DFT results

compound; case; theory; remark; result
polar o-phase (Pca21) HfO2 (001) film with 6 layers of metal ions and vacuum on both sides; polar axis c, with 3 H2O taken up on each face and 1 × (H⁺ taken off on the positive face and H⁺ added on the negative face) per 26 Å² cell; r2SCAN on r2SCAN+rVV10 geometries; not checked against measurements; "surface energy (mean of both faces, relative to the crystal and free H2O at 0 K) -0.56 J m-2; E − E_ref (ref.: bulk monoclinic P21/c with isolated H2O at 0 K) -91.1 meV per cation; parent-crystal ΔE vs. bulk monoclinic (P21/c) 61.7 meV per cation"
a free-standing (010) film of 2 cation layers cut from polar orthorhombic (Pca21) ZrO2; polar axis c, with 2 H2O taken up on each face per 27 Å² cell; LDA on r2SCAN+rVV10 geometries; the same calculation in r2SCAN+rVV10 missed its lab check; surface energy (mean of both faces, relative to the crystal and free H2O at 0 K) -0.41 J m-2